Calculated properties

Task: estimate the HSE06 on r²SCAN+rVV10 geometries result for a free-standing (112) film of 8 cation layers cut from tetragonal (P42/nmc) ZrO2 (indexed on a 3.6 × 3.6 × 5.2 Å cell, at -1.5% biaxial strain, bare) (remark: not checked against measurements).
Answer: γ_surf (mean of both faces, relative to the equally strained crystal) 1.54 J m⁻², relative energy (unstrained monoclinic P21/c bulk taken as zero) 538.5 meV per cation, relative energy of the identically strained bulk counterpart (unstrained monoclinic P21/c bulk taken as zero) 106.5 meV per cation and vacuum-level difference ΔE_vac between the two sides (absolute value) 0.00 eV

Q: What does LDA on r²SCAN+rVV10 geometries give for a freestanding (100)-oriented antipolar Pbca Hf0.5Zr0.5O2 thin film with a thickness of 6 cation layers (hkl for a 10.0 × 5.2 × 5.1 Å cell, Hf/Zr planes alternating, 1 × (O → NH) per face per 27 Å²) (remark: not checked against measurements)?
A: The γ_surf (mean of both faces, relative to the crystal and free NH3 and H2O at 0 K) is 2.89 J m⁻², the E_rel w.r.t. bulk monoclinic P21/c, NH3(g) and H2O(g) at 0 K is 823.3 meV per cation, the E_rel of the parent crystal (reference: bulk monoclinic P21/c) is 26.8 meV per cation and the E_sub per O replaced by NH (referenced to the clean slab, NH3 consumed, H2O formed, negative if favored) is 1.383 eV.

Q: What does PBEsol on r²SCAN+rVV10 geometries give for an unsupported (111) nanosheet of 5 cation layers taken from the cubic P-43m polymorph of HfO2 (at -4.5% biaxial strain, bare, held to its symmetry) (remark: not checked against measurements; keeps its phase only while its symmetry is held)?
A: The γ_surf (mean of both faces, relative to the equally strained crystal) is 0.77 J m⁻², the relative energy (unstrained monoclinic P21/c bulk taken as zero) is 447.0 meV per cation and the vacuum level (VL) offset of the +P face with respect to the −P face is 0.33 eV.